DFT results

## aluminum nitride, Zr–vacancy defect pair (Zr_Al–Va_N), charge +1, spin 1/2, about Cs symmetry, nucleus: N with 4 Al at 1.90 to 1.96 Å and 1 Zr at 2.79 Å, 2.79 Å from the atom with the most spin
PBEsol on HSE06 geometries results
¹⁴N Fermi contact hyperfine constant: 15.3 MHz
¹⁴N anisotropic hyperfine constant b (A∥ = a + 2b): 2.06 MHz
¹⁴N quadrupole coupling constant e²qQ/h: 0.69 MHz
local spin population from Voronoi analysis: 0.049 electrons

## h-boron nitride, Al–Al defect pair (Al_B–Al_B), at the measured lattice, charge +1, spin 1/2, about C2 symmetry, nucleus: N with 1 B at 1.41 Å and 2 Al at 1.80 Å, with the most spin
r2SCAN on HSE06 geometries results
remark: in a test radical the isotropic part was over 25% off the all-electron value
¹⁴N Fermi contact hyperfine constant: 38.2 MHz
¹⁴N anisotropic hyperfine constant b (A∥ = a + 2b): 32.9 MHz